compound	space group	method	remark	energy of mixing from Nb2In and Hf2In in the Cmcm structure [meV/atom]
Hf5Nb3In4	Cm, monoclinic	HSE06	doubtful: the cell and its end members may not have kept one structure	18.18